Calculated properties

Formula; Case; Theory; Remark; Result
the aqueous equilibrium [Si(C2H3O2)(OH)4]⁻ ⇌ [SiO2(C2H3O2)(OH)]²⁻ + H2O + H⁺; ligand, in any protonation state: acetate; r2SCAN-D4/SMD//B3LYP-D4 with no outer waters and a literature proton hydration energy; "the same calculation in ωB97M-V/SMD missed its lab check; the method's mean absolute error on like measurements is 4.0 log units"; pK_a at 25 °C 25.3
α-quartz O2Si; fluorine–zirconium complex (F_O–Zr_Si), charge +1, C1 symmetry; HSE06 at r2SCAN's lattice; -; fluorine–silicon bond distance in the defect center 1.577 Å
dissociation of gaseous NbO2(OH)⁺ into NbO(OH) and O⁺; -; ωB97M-V//ωB97X-D3(BJ); not checked against measurements; reaction energy for dissociation at 0 K 10.36 eV
(2×1)-reconstructed Ge(100) surface with each dimer capped by one OH and one H and all OH on the same side of the row; "band of the rock of CH3 bonded to Si (mixed with the antisymmetric Si-C stretch of CH3 bonded to Si; the 2nd highest in wavenumber of 3 such; 2 modes per cell) at the reacting site after the step O-H* + SiMe3(NMe2) → O-SiMe3* + HNMe2, 1.3 nm² cell"; DFT-PBEsol; the product may have lower forms; ω_harm (intensity-weighted mean) 734 cm⁻¹
a-InGaZnO (In:Ga:Zn = 2:2:1); Ga atom (bonded to 4 O at 1.81 to 1.92 Å), defect-free, quenched sample 2; DFT-r2SCAN; "such values missed their lab check; a learned potential made the glass"; "⁷¹Ga NMR quadrupolar coupling parameter C_Q 15.4 MHz; electric-field-gradient (EFG) asymmetry η 0.69"
the gas-phase dissociation CrO2(OH)2⁺ → CrO2(OH)⁺ + OH; -; ωB97M-V//ωB97X-D3(BJ); "not checked against measurements; the double hybrid and the other functionals disagree"; reaction energy for dissociation at 0 K 2.52 eV
loss of one F atom from adsorbed SiCl3F to the surface, forming SiCl3* and F*, on Si-terminated TaSi2(10-12); -; r2SCAN+rVV10//rev-vdW-DF2; "the same calculation in rev-vdW-DF2 missed its lab check; the saddle is mainly another motion than the bond's breaking"; "forward barrier Ea,fwd, referenced to the adsorbed reactant 0.68 eV; apparent activation energy relative to the gas-phase reactant 0.28 eV"
low-k organosilicate glass (SiCOH) with a 1:1 CH3:Si ratio (Si22C22O33H66 supercell); reaction Si-O + H2O → Si-OH + H-O of one molecule with one Si-O bond, at one 1.63 Å bond picked as typical, with the attacked Si bonded to 3 O and 1 C, and the leaving O to 2 Si at an angle of 130° to the bond, with the molecule beside it, before it reacts; r2SCAN+rVV10; the glass is a bond-switching model; "q_Bader(attacked Si) 3.15 e; q_Bader(leaving O) -1.64 e; Bader charge of the molecule-derived O -1.26 e; transferred-H Bader charge 0.64 e"
gas-phase oxidative addition CoCp(CO) + H2 → CoH2Cp(CO); -; PBE0-D3(BJ)//ωB97X-D3(BJ); the same calculation in ωB97M-V missed its lab check on transition metals' reaction enthalpies; enthalpy change from reactants to products at 298 K -16.3 kJ/mol
isolated system of one neutral calcium atom and one neutral iridium atom; lowest electronic state found, relative to the separate atoms; scalar-relativistic LDA; not checked against measurements; "interaction energy at a separation of 0.7 Å 650.3 eV; interaction energy at a separation of 0.8 Å 377.7 eV; interaction energy at a separation of 0.9 Å 223.0 eV"
the gas-phase ion-pair formation e⁻ + PdMe2 → PdMe⁺ + CH3⁻ + e⁻; -; PBE0-D3(BJ)//ωB97X-D3(BJ); not checked against measurements; thermochemical onset at 0 K 10.15 eV
gas-phase ion-pair formation e⁻ + MoCp(allyl) → Mo(allyl)⁺ + Cp⁻ + e⁻; -; ωB97M-V//ωB97X-D3(BJ); "not checked against measurements; a ground state's spin is unsure"; thermochemical onset at 0 K 8.51 eV